{"compound": "(110) face of bare tungsten", "system": "ordered monolayer of the carboxylic acid C7HF5O2 (R-COOH → RCOO* + ½ H2, R = pentafluorophenyl)", "method": "BEEF-vdW on rev-vdW-DF2 geometries", "remark": "this kind of calculation missed its lab check; at one density or more, a carboxylate has bent over, and binds through its carbon too", "energetically most favorable coverage on a per-molecule basis (out of 2.83, 3.54 and 4.04) [molecules/nm²]": 4.04}
{"compound": "SiH2Cl2 adsorbate on Si-terminated CoSi2(111) bearing 5.4 Co atoms nm⁻²", "system": "supercell area of 1.12 nm²", "method": "RPBE//rev-vdW-DF2", "remark": "the same calculation in rev-vdW-DF2 missed its lab check on clean surfaces; an adsorbed state may be short-lived; it may split as it lands", "energy of adsorption (negative = exothermic) [eV]": -1.40}